First-principles data

compound & space group & system & method & strain normal to the (0001) plane [%] \\
\hline
CuLa$_3$Se$_7$Sn & P6$_3$ & +2.4% biaxial strain parallel to (0001) & DFT (r2SCAN) & -2.494 \\